Simulation summary

Compound, Case, Method, Remark, Result
the aqueous equilibrium C4H3O4⁻ ⇌ C4H2O4²⁻ + H⁺, "ligand, in any protonation state: maleate", ωB97M-V/SMD//B3LYP-D4 with 12 explicit outer waters, the method's mean absolute error on like measurements is 1.1 log units, pKa at 25 °C 4.6; standard Gibbs energy of reaction at 25 °C 26.5 kJ/mol
the aqueous equilibrium [WOF4(OH)]⁻ ⇌ [WO2F4]²⁻ + H⁺, -, r2SCAN-D4/SMD//B3LYP-D4 with no outer waters and a literature proton hydration energy, the same calculation in ωB97M-V/SMD missed its lab check; the method's mean absolute error on like measurements is 4.0 log units, pKa at 25 °C 3.7
proton dissociation step [Y(H2O)8]^3+ <=> [Y(OH)(H2O)7]^2+ + H^+ in water, -, PBE0-D3(BJ)/SMD//B3LYP-D4 with no outer waters and a literature proton hydration energy, the same calculation in ωB97M-V/SMD missed its lab check; the method's mean absolute error on like measurements is 4.1 log units, pKa at 25 °C 9.3
acid dissociation [Zn(SO4)(H2O)5] ⇌ [Zn(SO4)(OH)(H2O)4]⁻ + H⁺ in water, "ligand, in any protonation state: sulfate", ωB97M-V/SMD//B3LYP-D4 with 12 explicit outer waters, this method missed its lab check; the method's mean absolute error on like measurements is 1.6 log units, pKa at 25 °C 7.8; standard Gibbs energy of reaction at 25 °C 44.3 kJ/mol